Calculations on A15 Zr3Au(1 1 1) surface with r2SCAN+rVV10 yield a surface energy of 2.10 J/m².

Calculations on alpha-HgS(11-20) surface with r2SCAN+rVV10 yield a surface energy of 0.37 J/m².